First-principles data

Compound & Case & Theory & Remark & ΔE$_{vac}$ (adsorbate-covered minus adsorbate-free surface) [eV] \\
\hline
SiO$_2$ (amorphous, Si-CH$_3$ coverage 4.1 nm⁻²) & reacted C2H4 (turned into C3H7 (with CH3 from the slab, on Si)), θ = 0.69 nm⁻² & r2SCAN on r2SCAN+rVV10 geometries & one small patch, and a learned potential made the glass; other products may be lower & -0.03 \\